Computed values

## Ga2Hf6Lu4N5 (#12)
GGA-PBEsol results
bulk elastic modulus: 156 GPa

## Ba3MgO4 (R-3c)
r²SCAN results
high-frequency dielectric constant: 3.85
minimum optical phonon frequency at q = 0: 54 cm-1
highest Γ-point phonon frequency including LO–TO splitting: 687 cm-1

## LaNd3Ag4Cl16 (P-4), (112) surface
r²SCAN+rVV10 results
surface energy: 0.41 J/m^2

## LiHfAl2 (Fm-3m), (331) surface
GGA-PBEsol results
surface energy: 1.37 J/m^2